formula & system & functional & density of states within about 0.2 eV of the Fermi energy [states/eV per atom] & mean Fermi speed [10⁵ m/s] \\
\hline
anti-CdCl2-type Y$_{2}$C & shear strain of +5.4% between the [0001] and [11$\bar{2}$0] directions & DFT (LDA) & 0.948 & 2.179 \\